When monoclinic Na3PbF7 (Cm) is calculated with DFT-r2SCAN, the mean Bader basin volume (Na) is 8.5 Å³, the mean Bader basin volume (Pb) is 12.7 Å³ and the mean Bader basin volume (F) is 15.9 Å³.
We ran DFT-r2SCAN on orthorhombic sodium lutetium germanate (Pnma) and found that its mean Bader basin volume (Na) is 8.2 Å³, its mean Bader basin volume (Lu) is 12.3 Å³, its mean Bader basin volume (Ge) is 7.9 Å³ and its mean Bader basin volume (O) is 16.2 Å³.
We ran DFT-r2SCAN on orthorhombic FeAl2 (Cmcm) and found that its net magnetic moment is 0.54 μB/atom.
We ran DFT-r2SCAN on orthorhombic MgPd8Sb2 (Immm) and found that its interband ε2 (0.5 eV) is 65, its interband ε2 (0.75 eV) is 41, its interband ε2 (1 eV) is 40, its interband ε2 (1.25 eV) is 36, its interband ε2 (1.5 eV) is 27 and its interband ε2 (2 eV) is 19.
We ran DFT-r2SCAN on rhombohedral La3Pt8In (R3m) and found that its absorption of a small sphere in water (400 to 700 nm) is 12 μm²/μm³ and its absorption of a small sphere in water (700 to 1350 nm) is 4.9 μm²/μm³.
When tetragonal Ba2NiZn4 (I4/mmm) is calculated with DFT-r2SCAN, the states at the Fermi level per eV per atom of its element (Ba 5d) is 1.29, the states at the Fermi level per eV per atom of its element (Ni 3d) is 0.45 and the states at the Fermi level per eV per atom of its element (Zn 3d) is 0.005.
When triclinic Tl2Ni(H2P2O7)2·2H2O (P-1) is calculated with r2SCAN+U+rVV10, the site moments (Ni) is 1.74 μB.
When orthorhombic LiCuSbO4 (Imma) is calculated with DFT-r2SCAN, the calculated least direct gap is 1.65 eV and the calculated band gap with spin-orbit coupling is 1.44 eV.
When monoclinic ordered Sn3PTe0.5Se1.5 (C2/m) is calculated with r2SCAN+rVV10, the absorption of a small sphere in water (400 to 700 nm) is 8.5 μm²/μm³ and the absorption of a small sphere in water (700 to 1350 nm) is 2.9 μm²/μm³.
We ran DFT-r2SCAN on hexagonal SrMgAl4 (P6/mmm) and found that its reflectance (450 nm) is 67 %, its reflectance (550 nm) is 66 %, its reflectance (633 nm) is 65 % and its reflectance (650 nm) is 64 %.
When cubic Sr3AsCl3 (Pm-3m) is calculated with r2SCAN+rVV10, the field gradient Vzz (Sr) is -10.9 ×10²¹ V/m², the field gradient's asymmetry (Sr) is 0.00, the quadrupole coupling size (Sr) is 80.6 MHz, the highest NQR line (Sr) is 13.4 MHz, the field gradient Vzz (As) is 0.00 ×10²¹ V/m² and the field gradient Vzz (Cl) is -3.99 ×10²¹ V/m².
We ran r2SCAN+rVV10 on monoclinic K3NdP2S8 (P2_1/c) and found that its density is 2.67 g/cm³.